DFT results

Within r2SCAN, VW (Imma, No. 74) is found to have a real dielectric function ε1(633 nm) of -1.5 and an absorptive part ε2 of the complex permittivity for 633 nm light of 25.
FeNiPt2 (I4/mmm) was studied in r2SCAN, where its real dielectric function ε1(633 nm) equals -3.5 and its absorptive part ε2 of the complex permittivity for 633 nm light equals 37.
Within r2SCAN, LaIr₂P (Cmcm, No. 63) is found to have a real dielectric function ε1(633 nm) of 6.8 and an absorptive part ε2 of the complex permittivity for 633 nm light of 21.
Mn3Ni (P4/mmm) was studied in r2SCAN, where its real dielectric function ε1(633 nm) equals 3.7 and its absorptive part ε2 of the complex permittivity for 633 nm light equals 13.
NbMoCr₄ (F4̄3m, No. 216) was studied in r2SCAN, where its real dielectric function ε1(633 nm) equals 7.1 and its absorptive part ε2 of the complex permittivity for 633 nm light equals 45.
Heusler Cu₂MnIn was studied in r2SCAN, where its real dielectric function ε1(633 nm) equals -7.8 and its absorptive part ε2 of the complex permittivity for 633 nm light equals 6.7.
Th2Zn17-type Pr₂Fe₁₇ was studied in r2SCAN, where its real dielectric function ε1(633 nm) equals 0.06 and its absorptive part ε2 of the complex permittivity for 633 nm light equals 21.
Mg₂Ag₉Al₄ (P3̄m1, No. 164) was studied in r2SCAN, where its real dielectric function ε1(633 nm) equals -6.2 and its absorptive part ε2 of the complex permittivity for 633 nm light equals 17.
Within r2SCAN, LaMg₁₀Zn₂ (Fmmm, No. 69) is found to have a real dielectric function ε1(633 nm) of -23 and an absorptive part ε2 of the complex permittivity for 633 nm light of 22.
Within r2SCAN, ZrCu₂Zn₉ (I4₁/amd, No. 141) is found to have a real dielectric function ε1(633 nm) of -0.22 and an absorptive part ε2 of the complex permittivity for 633 nm light of 28.
Within r2SCAN, ZrWMo₁₄ (Cmmm, No. 65) is found to have a real dielectric function ε1(633 nm) of -0.74 and an absorptive part ε2 of the complex permittivity for 633 nm light of 30.
Within r2SCAN, YIn₂Sn (I4̄m2, No. 119) is found to have a real dielectric function ε1(633 nm) of -6.8 and an absorptive part ε2 of the complex permittivity for 633 nm light of 49.